PET-OMat-S (machine-learned potential) predicts that CoAuInSb (Pm) (Pm order with 50% unlike pairs) has an atomic volume of 20.6 Å3/atom.

r2SCAN gives BaYAg4 (F-43m) a density of 7.705 g/cm3, an average nearest-neighbour interatomic distance of 3.072 Å, a length of lattice vector a of 8.277 Å and a mean distance between the silver site and the 6 closest atoms of 2.926 Å.

optB88-vdW predicts that 2H-TaSe2 (P63/mmc) has a mean density of states in a window of roughly ±0.2 eV centred on EF of 0.834 states/eV per atom.

HSE06 predicts that SrPt4Sn (F-43m) (remark: doubtful: it includes the strain energy of another functional's geometry) has an E_form of -0.64 eV per atom.